When the bcc-Mo Σ5 (001) twist grain boundary containing Sc (solute coverage 1.01 atoms/nm²) is calculated with RPBE (remark: the same calculation in r2SCAN missed its lab check), the segregation energy at the most stable site, relative to the most stable site in bulk Mo (negative = bound) is -0.40 eV.
We ran PBEsol on N transport along the coincidence interface of Mo(110) with Ru(0001) (15:16 lattice match, 24.7° rotation, strains of 3% and 0.9% in Ru) (remark: the same calculation in r2SCAN missed its lab check; an idealized interface) and found that its solute segregation energy from the preferred site in bulk molybdenum (negative for binding) is -0.83 eV.
When Al diffusion along the coincident-site Mo(110)/Si3N4(0001) heterointerface (β-Si3N4) (15:2 lattice match, 19.5° rotation, strains of 3.6% and 1.5% in Si3N4) is calculated with PBEsol (remark: the same calculation in r2SCAN missed its lab check; an idealized interface), the solute segregation energy from the preferred site in bulk molybdenum (negative for binding) is -0.28 eV.